DFT results

formula	space group	functional	result
PbGeS2O8	R-3m	HSE06+BSE	refractive index at 589 nm including excitonic effects 2.119
TiTaCo3Cu	R3m	HISS	computed band gap 0.00 eV